First-principles data

r²SCAN+rVV10 run on metal-ferroelectric-metal stack of (111)-oriented Pca2_1 Hf0.5Zr0.5O2 and Ir(111) electrodes at zero bias, 10 cation planes thick, ordered alloy, fcc Ir strained to fit the film, abrupt single-domain model, polarization counted from cubic fluorite, at the interface that the polarization points away from (remark: not checked against measurements) finished: number of contacts from film O to electrode Ir, normalized by interface area = 8.8 per nm², minimum O(film)–Ir(electrode) interatomic distance d_min = 1.98 Å, mean contact distance d(O_film–Ir_electrode) = 2.14 Å, number of contacts from film Hf to electrode Ir, normalized by interface area = 15.5 per nm², minimum Hf(film)–Ir(electrode) interatomic distance d_min = 2.99 Å, mean contact distance d(Hf_film–Ir_electrode) = 3.45 Å